Q: What does DFT (PBEsol) give for the band of the Si-O stretch of OH bonded to Si (mixed with the motion of the slab's own bonds; the lower in wavenumber of 2 such; 2 modes per cell) at the reacting site after the step O-H* + SiMe3(OMe) → O-SiMe2(OMe)* + CH4 on hydroxylated α-cristobalite SiO2(101) (single silanols, 4.9 OH/nm²) (computational cell 1.6 nm² in area) (remark: the product may have lower forms)?
A: The mean length of the stretching bonds is 1.631 Å.

Task: estimate the r2SCAN+rVV10 result for the band of the symmetric N-H stretch of weakly hydrogen-bonded NH2 bonded to Si (3 modes per cell) at the reacting site before the step N-H* + SiPh(OMe)3 → N-SiPh(OMe)2* + MeOH on β-Si3N4(0001) with 6.0 NH2/nm² and 6.0 NH/nm² (computational cell 1.5 nm² in area).
Answer: mean length of the stretching bonds 1.011 Å, Cartesian force constant between the bond's two atoms (along the bond) 41.8 eV/Å² and hydrogen-bond length from H to N 2.24 Å

Q: What does rev-vdW-DF2 give for the band of the Zr-F stretch of F bonded to two Zr (mixed with the antisymmetric Zr-F stretch of F bonded to three Zr; the lower in wavenumber of 2 such; 3 modes per cell) on fluorinated monoclinic ZrO2(-111), with 18.0 F per nm² (computational cell 1.3 nm² in area)?
A: The mean length of the stretching bonds is 2.084 Å.

Q: What does r2SCAN+rVV10 give for the band of the Si-Cl stretch of Cl bonded to Si (one mode per cell) at the reacting site before the step Cl* + H* → HCl(g) (at neighbouring atoms of two dimers in one row (Si-Cl and Si-H)) on otherwise clean Si0.75Ge0.25(001)-2×1 (computational cell 2.4 nm² in area)?
A: The mean length of the stretching bonds is 2.088 Å and the Cartesian force constant between the bond's two atoms (along the bond) is 12.8 eV/Å².

Task: estimate the r2SCAN+rVV10 result for the band of the symmetric Ge-H stretch of GeH3 bonded to Ge (one mode per cell) at the reacting site after the step GeH4(g) → GeH3* + H* (at two bonded surface atoms (bare Ge and bare Ge)) on Si(110) slab with H atoms on the remaining surface sites (computational cell 1.3 nm² in area) (remark: the product may have lower forms).
Answer: mean length of the stretching bonds 1.532 Å and Cartesian force constant between the bond's two atoms (along the bond) 15.5 eV/Å²

Q: What does r2SCAN+rVV10 give for the band of the symmetric N-C stretch of CH3 bonded to N (4 modes per cell) at the reacting site after the step Hf(NMe2)4 → Hf(NMe2)3* + NMe2* on clean Ir(111) surface (computational cell 1.0 nm² in area) (remark: the product may have lower forms)?
A: The mean length of the stretching bonds is 1.463 Å and the Cartesian force constant between the bond's two atoms (along the bond) is 18.3 eV/Å².

Task: estimate the r2SCAN+rVV10 result for the band of the symmetric Ga-N stretch of N bonded to three Ga and Hf (mixed with the skeletal bend at Ga bonded to four N; 2 modes per cell) at the reacting site after the step Hf(NMe2)4 → Hf(NMe2)3* + NMe2* on bare GaN(10-10) (1.0 nm² cell) (remark: the product may have lower forms).
Answer: mean length of the stretching bonds 2.002 Å, Cartesian force constant between the bond's two atoms (along the bond) 5.6 eV/Å² and share of the named motion in the band 39 %

Task: estimate the rev-vdW-DF2 result for the band of the antisymmetric Ru-C stretch of C bonded to O and Ru (mixed with the skeletal bend at C bonded to three C and Ru; the higher in wavenumber of 2 such; one mode per cell) at the reacting site after the step Ru(dmbd)(CO)3 → Ru(dmbd)(CO)2* + CO (dmbd = 2,3-dimethylbutadiene) on OH-terminated α-Al2O3(0001) with 15.3 bridging OH nm⁻² (computational cell 1.4 nm² in area) (remark: the product may have lower forms).
Answer: mean length of the stretching bonds 1.884 Å

Q: What does rev-vdW-DF2 give for the band of the antisymmetric C-H stretch of CH2 bonded to C and Zn (mixed with the antisymmetric C-H stretch of CH3 bonded to C; one mode per cell) at the reacting site after the step ZnEt2 → ZnEt* + Et* on clean Mo(110) surface (computational cell 1.1 nm² in area) (remark: the product may have lower forms)?
A: The mean length of the stretching bonds is 1.104 Å.

Q: What does rev-vdW-DF2 give for the band of the symmetric Hf-N stretch of NH2 bonded to Hf (one mode per cell) at the reacting site before the step N-H* + N-Hf(NH2)3* → (N)2Hf(NH2)2* + NH3 (earlier: HfCl4 binds at N-H and loses Cl as HCl, then NH3 replaces the grafted group's Cl with NH2, releasing HCl (three times)) on AlN(10-10), with one NH2 on each top Al and one H on each top N (0.9 nm² cell)?
A: The mean length of the stretching bonds is 2.070 Å.

Q: What does DFT (PBEsol) give for the band of the antisymmetric W-F stretch of F bonded to W (mixed with the Ga-O stretch of OH bonded to Ga and In; 2 modes per cell) at the reacting site after the step O-H* + O-WF5* → (O)2WF4* + HF (earlier: WF6 binds at O-H and loses F as HF) on amorphous InGaZnO4 slab bearing 6.9 OH per square nanometer of surface (computational cell 1.2 nm² in area) (remark: one small patch, and a learned potential made the glass; the product may have lower forms)?
A: The mean length of the stretching bonds is 1.924 Å.

Task: estimate the r2SCAN+rVV10 result for the band of the Mo-O stretch of OH bonded to two La and Mo (one mode per cell) at the reacting site after the step O-H* + MoO2Cl2 → O-MoO2Cl* + HCl on (0001)-oriented hexagonal La2O3 with a hydroxylated surface (OH coverage: 10.0 nm⁻²) (computational cell 1.2 nm² in area) (remark: one of several forms of this termination; the product may have lower forms).
Answer: mean length of the stretching bonds 2.077 Å, Cartesian force constant between the bond's two atoms (along the bond) 7.9 eV/Å² and share of the named motion in the band 69 %

Task: estimate the r2SCAN+rVV10 result for the band of the C-H stretch of CH3 bonded to N (the 2nd highest in wavenumber of 3 such; 2 modes per cell) at the reacting site after the step Hf(NMe2)4 → Hf(NMe2)3* + NMe2* on bare p(2x2) Ge(100) slab with buckled Ge–Ge dimers (computational cell 1.3 nm² in area) (remark: the product may have lower forms).
Answer: mean length of the stretching bonds 1.105 Å and Cartesian force constant between the bond's two atoms (along the bond) 26.2 eV/Å²

Task: estimate the r2SCAN+rVV10 result for the band of the Ti-N stretch of N bonded to two C and Ti (one mode per cell) at the reacting site after the step Ti(NMe2)4 → Ti(NMe2)3* + NMe2* on clean Ru(0001) surface (computational cell 1.0 nm² in area) (remark: the product may have lower forms).
Answer: mean length of the stretching bonds 1.923 Å, Cartesian force constant between the bond's two atoms (along the bond) 15.2 eV/Å² and share of the named motion in the band 46 %

Task: estimate the rev-vdW-DF2 result for the band of the Mo-O stretch of O bonded to Mo (one mode per cell) at the reacting site after the step MoO2Cl* → MoO2* + Cl* (earlier: MoO2Cl2 dissociates at its bond to Cl) on bare anatase TiO2(101) (computational cell 1.2 nm² in area) (remark: the product may have lower forms).
Answer: mean length of the stretching bonds 1.686 Å

Q: What does rev-vdW-DF2 give for the band of the symmetric C-H stretch of CH3 bonded to Si (one mode per cell) at the reacting site after the step SiH3CH3(g) → SiH2CH3* + H* (at the two atoms of one dimer (bare Si and bare Si)) on bare Si0.5Ge0.5(001)-2×1 (computational cell 2.5 nm² in area) (remark: the product may have lower forms)?
A: The mean length of the stretching bonds is 1.102 Å.